Calculated properties

HSE06 hybrid DFT run on In2SbBi [R3m] finished: theoretical band-gap energy = 0.00 eV
PBE+rVV10L run on Ba2Ag2BiAs [P-6m2], superlattice with 1/1 periodicity finished: ΔE_f = -0.71 eV/atom
MACE-MPA-0 (machine-learned potential) run on Y2TaNbO8 [P2], superlattice with 1/1 periodicity finished: Debye temperature from elastic constants = 445.4 K
GGA-PBEsol run on PdPtSi2 [P2_1/m], superlattice with 3/3 periodicity finished: average distance from Pt to its 10 nearest neighbors = 2.664 Å, average distance from Pd to its 10 nearest neighbors = 2.649 Å
r2SCAN meta-GGA run on FeZnSb2 [P-3m1] (remark: doubtful: it includes the strain energy of another functional's geometry) finished: ΔE_f = 0.14 eV/atom
PET-OMat-S (machine-learned potential) run on NbMoNi6 [Pmm2], superlattice with 1/1 periodicity finished: ΔE_f = -0.20 eV/atom
PBE+D3 run on BiSbSeTe2, ultrathin sheet, two monolayers in the same orientation, tellurium above tellurium (remark: doubtful) finished: VBM depth below vacuum = 4.91 eV
WC run on Si3GeSn2 [Cm] (remark: doubtful: it includes the strain energy of another functional's geometry) finished: ΔE_f = 0.10 eV/atom